Mo self-diffusion along the Σ9 (221)[1-10] symmetric tilt grain boundary in bcc Mo
functional: RPBE
remark: the same calculation in r2SCAN missed its lab check
E_m^vac along [11̄0] for Mo: 0.05 eV
E_m^vac along [114̄] for Mo: 1.52 eV
molybdenum self-interstitial migration barrier, [11̄0] direction: 0.69 eV
molybdenum self-interstitial migration barrier, [114̄] direction: 1.42 eV

Mo self-diffusion along the coincidence interface of Mo(110) with Ru(0001), 15:16 coincidence cell, rotation angle 24.7°, Ru strained by 3% and 0.9%
functional: RPBE
remark: the same calculation in r2SCAN missed its lab check; an idealized interface
E_m^vac along [1̄11] for Mo: 1.19 eV
E_m^vac along [11̄2] for Mo: 1.19 eV

Mo self-diffusion along the coincidence interface of Mo(110) with N-terminated wurtzite AlN(000-1), 6:5 lattice match, 19.5° rotation, strains of 1.4% and -0.6% in AlN
functional: r²SCAN
remark: this method missed its lab check; an idealized interface
E_m^vac along [1̄11] for Mo: 1.37 eV
E_m^vac along [11̄2] for Mo: 1.37 eV
molybdenum self-interstitial migration barrier, [1̄11] direction: 0.57 eV
molybdenum self-interstitial migration barrier, [11̄2] direction: 1.03 eV

Mo self-diffusion along the coincidence interface of Mo(110) with Ti(0001), 15:14 coincidence cell, rotation angle 0.4°, Ti strained by 1.4% and -0.6%
functional: RPBE
remark: the same calculation in r2SCAN missed its lab check; an idealized interface; metastable, as the host can rebuild around the defect
E_m^vac along [1̄11] for Mo: 1.20 eV
E_m^vac along [11̄2] for Mo: 0.94 eV